DFT results

## cadmium lead sulfide CdPb4S5 in #139, [100] axis strained uniaxially by +2%
HSE06 hybrid DFT results
theoretical smallest valence-to-conduction band gap at the same k-point: 1.319 eV
E(ε) − E(0): 1.875 meV/atom
applied uniaxial stress (σ > 0 for tension): 1.232 GPa